Computed values

formula	space group	case	method	remark	result
Fe₂NNb₄ (111) surface	Fd3̄m, cubic	-	r²SCAN	-	surface energy 2.48 J/m²
Pt₅Zn₆ (001) surface	Immm, orthorhombic	-	RPBE	-	adsorption energy of H by RPBE -0.21 eV; adsorption energy of CO by RPBE -0.99 eV; adsorption energy of H less that of CO by RPBE 0.78 eV
Lu₂O₁₃Te₅ (001) surface	P1̄, triclinic	-	r²SCAN+D4	-	ionization energy 5.76 eV
Mo₂O₃₆Sc₁₈Se	P3̄, trigonal	-	r²SCANh	-	volume 11.1 Å³ per atom
α-boron suboxide	-	-	HSE	-	calculated band gap 2.82 eV
AlTa2O6	P42/mnm	interstitial Na	r²SCAN	-	change of the cell's net moment with one Na atom added 1 μB
BiCaO₆SmSr	Pc, monoclinic	-	r²SCAN+rVV10	-	density 6.73 g/cm³; energy above competing phases -13 meV/atom
Ba₂IrO₄	I4/mmm, tetragonal	-	r²SCAN	-	bulk modulus 125 GPa
NTi₆ (112̄3) surface	R3̄, rhombohedral	-	r²SCAN	-	surface energy 2.35 J/m²
Ba₄N₄Zr	P1̄, triclinic	-	HSE	-	calculated band gap 1.90 eV
Y3InN	Pm-3m	-	r²SCAN+rVV10	-	shear modulus 72 GPa; Young's modulus 171 GPa
AlKTe₂ (211) surface	I4/mcm, tetragonal	-	r²SCAN	-	surface energy 0.27 J/m²
SbSnTa₆ (100) surface	Pm3̄, cubic	-	the study of adsorption in HSE06 (starting from r²SCAN's structures)	-	adsorption energy of OH by HSE06 -2.277 eV
Al₂Ca₅Sb₆ (110) surface	Pbam, orthorhombic	-	r²SCAN+rVV10	about 0.6 eV less on a face of like energy	semilocal electron affinity 4.28 eV; semilocal ionisation energy 4.62 eV
tetradymite Bi₂STe₂	-	-	r²SCAN	-	formation energy -0.33 eV per atom
K₂P₃	Fmmm, orthorhombic	-	HSE06+D3	-	calculated band gap 1.27 eV